Calculated properties

compound  symmetry  case  method  remark  result
CuNi5Sb2  R3m, no. 160  R3m order with 75% unlike pairs  MACE-MPA-0 (machine-learned potential)  -  highest zone-centre vibration of the computed cell 232.0 cm⁻¹; energy relative to the R-3m order with 100% unlike pairs 48.12 meV/atom
PbZrSr2O6  Pmna, no. 53  -  MACE-MPA-0+D3(BJ) (machine-learned potential)  -  highest zone-centre vibration of the computed cell 723.1 cm⁻¹; energy relative to the C2/m order 1.715 meV/atom
SbIr7  Fm-3m, no. 225  -  PBEsol  -  highest zone-centre vibration of the computed cell 206.9 cm⁻¹; Poisson's ratio (Hill average) 0.273; longitudinal speed of sound in a polycrystal 5.258 km/s; transverse speed of sound in a polycrystal 2.939 km/s; elastic Debye temperature 398.0 K
NaHSe  C2/m  -  rev-vdW-DF2  -  highest zone-centre vibration of the computed cell 2273 cm⁻¹; median energy of the optical transitions 6.278 eV; energy relative to the P4/nmm structure 36.99 meV/atom
MoLi2NaO4  P-42c, no. 112  -  CHGNet 0.3.0 (machine-learned potential)  doubtful: it relaxed to a cell whose proportions differ from the given one's by over 8%  highest zone-centre vibration of the computed cell 1237 cm⁻¹
Cu2ZnZrSe4  Ama2  -  PET-OMat-S (machine-learned potential)  -  highest zone-centre vibration of the computed cell 241.3 cm⁻¹; energy relative to the I-42m order -1.432 meV/atom
Sr2GeS3  C2/c, no. 15  -  MACE-MPA-0 (machine-learned potential)  -  highest zone-centre vibration of the computed cell 254.3 cm⁻¹
Tl2Ag2SeS  I-4m2  -  MACE-MPA-0 (machine-learned potential)  -  highest zone-centre vibration of the computed cell 190.0 cm⁻¹; energy relative to the P4mm order -0.010 meV/atom
FeGa4  P4/mmm  -  HSE06  doubtful  highest zone-centre vibration of the computed cell 245.4 cm⁻¹
KNiRhCl6  P-31m  -  PET-OMat-S (machine-learned potential)  -  highest zone-centre vibration of the computed cell 297.4 cm⁻¹; energy relative to the P312 order 64.18 meV/atom
Ni2Rh4WTa  C2, no. 5  -  PET-OMat-S (machine-learned potential)  -  highest zone-centre vibration of the computed cell 269.4 cm⁻¹; energy relative to the Amm2 order 1.682 meV/atom
TaGaF3  Pm-3m  -  PBEsol  -  highest zone-centre vibration of the computed cell 411.8 cm⁻¹
Tl2BeGeTe4  I-42m, no. 121  I-42m order with 33% unlike pairs  PET-MAD-S 1.6 (machine-learned potential)  -  highest zone-centre vibration of the computed cell 391.6 cm⁻¹; energy relative to the I-42m order with 100% unlike pairs 41.84 meV/atom
Hg2Mg2S3Se  C2/m, no. 12  -  SevenNet-0 (machine-learned potential)  -  highest zone-centre vibration of the computed cell 325.1 cm⁻¹
SnZnAg2S2Te2  Aem2, no. 39  -  MACE-MPA-0 (machine-learned potential)  -  highest zone-centre vibration of the computed cell 274.8 cm⁻¹; energy relative to the Fmm2 order 65.69 meV/atom
Au3AgIn3Sb2  C222  -  PET-OMAD-S (machine-learned potential)  -  highest zone-centre vibration of the computed cell 160.8 cm⁻¹; energy relative to the I-4m2 order -2.010 meV/atom
YAgPo2  Fd-3m, no. 227  -  PET-MAD-S 1.6 (machine-learned potential)  -  highest zone-centre vibration of the computed cell 139.5 cm⁻¹; energy relative to the R-3m order -0.034 meV/atom
WSiO4  Pmm2  Pmm2 order with 40% unlike pairs  CHGNet 0.3.0 (machine-learned potential)  doubtful  highest zone-centre vibration of the computed cell 782.7 cm⁻¹; energy relative to the I41md order 110.2 meV/atom
CmS2  P21/m  +1.6% uniaxial strain along [001]  r²SCAN  -  highest zone-centre vibration of the computed cell 299.5 cm⁻¹; largest spin moment on one atom 6.729 μB; energy relative to the unstrained cell 2.290 meV/atom; uniaxial stress, positive in tension 2.146 GPa
In3Np  Pm-3m, no. 221  -  SevenNet-l3i5 (machine-learned potential)  -  highest zone-centre vibration of the computed cell 98.08 cm⁻¹
TiSnO3  R-3c, no. 167  -  SevenNet-l3i5 (machine-learned potential)  -  highest zone-centre vibration of the computed cell 741.5 cm⁻¹
copper(II) hexafluorozirconate  P2/c, no. 13  -  SevenNet-l3i5 (machine-learned potential)  -  highest zone-centre vibration of the computed cell 628.0 cm⁻¹; energy relative to the P-1 order 47.06 meV/atom
Hg4SSe2Te  I-42m, no. 121  -  PET-OMAD-S (machine-learned potential)  -  highest zone-centre vibration of the computed cell 243.9 cm⁻¹; energy relative to the P-4m2 order 1.055 meV/atom